According to r²SCAN+rVV10, Li2MgAs2 (P63mc) has a formation energy per atom of -0.6 eV atom⁻¹.
At the DFT (r2SCAN) level, orthorhombic CuPt₂ScO₆ (Cmmm) shows a formation energy per atom of -1.4 eV atom⁻¹.
At the r²SCAN+rVV10 level, monoclinic Ca₃LaGaSb₄ (P2₁/c) shows a formation energy per atom of -1.1 eV atom⁻¹.
At the r²SCAN+rVV10 level, monoclinic YSnVS₅ (C2/m) shows a formation energy per atom of -1.3 eV atom⁻¹.